Calculated properties

PBEsol gives RbPtO6I (space group P312, No. 149) a modulus of rigidity (Hill average) of 25.26 GPa, a Young's modulus E in the Hill approximation of 65.92 GPa, a single-crystal elastic constant C11 of 160.9 GPa, a single-crystal elastic constant C12 of 82.47 GPa and a single-crystal elastic constant C13 of 20.02 GPa.

PET-OMat-S (machine-learned potential) predicts that InB3P2Sb2 (space group P-4m2) has a modulus of rigidity (Hill average) of 61.76 GPa, a Young's modulus E in the Hill approximation of 151.2 GPa, a single-crystal elastic constant C11 of 175.7 GPa, a single-crystal elastic constant C12 of 28.77 GPa, a single-crystal elastic constant C13 of 61.19 GPa and a single-crystal elastic constant C33 of 172.1 GPa.

PET-MAD-S 1.6 (machine-learned potential) gives HfWCu (space group P4/nmm, No. 129) a modulus of rigidity (Hill average) of 77.51 GPa, a Young's modulus E in the Hill approximation of 200.4 GPa, a single-crystal elastic constant C11 of 253.8 GPa, a single-crystal elastic constant C12 of 112.3 GPa, a single-crystal elastic constant C13 of 115.4 GPa and a single-crystal elastic constant C33 of 255.3 GPa.

SevenNet-0 (machine-learned potential) predicts that Ag2ZnBr4 (space group I-4, No. 82) has a modulus of rigidity (Hill average) of 2.89 GPa, a Young's modulus E in the Hill approximation of 8.00 GPa, a single-crystal elastic constant C11 of 15.80 GPa, a single-crystal elastic constant C12 of 13.56 GPa, a single-crystal elastic constant C13 of 9.53 GPa and a single-crystal elastic constant C33 of 12.38 GPa.